Compound & Symmetry & System & Method & Theoretical widest gap in the density of states around E$_F$ [eV] & Theoretical energy gap between occupied and unoccupied states [eV] \\
\hline
ordered CdS$_{0.5}$Se$_{0.5}$ & P3m1 & neutral selenium vacancy (site 1 of 2), cell size N$_{atoms}$ = 32 & PBE0@PBE & 2.200 & 2.200 \\
Mg$_2$Cd$_4$Se$_5$Te & P1 & substitutional arsenic impurity at the selenium site (site 5 of 5), 1 out of 20 & GGA-PBEsol & 0.743 & 0.000 \\